Q: What does TM give for A15 Cr₃Ge?
A: The density of states within about 0.4 eV of the Fermi level is 0.745 states/eV per atom.

Task: estimate the HSE06 result for a neutral vacancy on the barium sublattice (VBa) (site 2 of 2) in Fe₂YBa₃O₉ (P3̄m1, #164) (calculated in a cell of 30 atoms).
Answer: density of states within about 0.4 eV of the Fermi level 0.091 states/eV per atom, spin polarisation near the Fermi level -13.60 %, net spin moment of the cell 12 μB and largest spin moment on one atom 2.941 μB

Task: estimate the N12 result for a neutral Tl-on-Sb antisite (site 2 of 2) in AuTlSb (Pna21) (24-atom cell).
Answer: density of states within about 0.4 eV of the Fermi level 0.369 states/eV per atom

Task: estimate the r2SCAN-L result for a neutral vacancy on the nitrogen sublattice (VN) (site 2 of 2) in Zr₂Y₃N₄ (P3̄m1, #164) (calculated in a cell of 36 atoms).
Answer: density of states within about 0.4 eV of the Fermi level 0.420 states/eV per atom